Computed values

| compound | space group | functional | density [g/cc] | E_hull (compound itself excluded from the hull) [meV per atom] | cohesive energy per atom [eV atom⁻¹] | DOS at the Fermi level [per eV per atom] |
|---|---|---|---|---|---|---|
| Y3Bi2Se | C2/m | r2SCAN+rVV10 | 7.38 | 19 | 4.89 | 0.32 |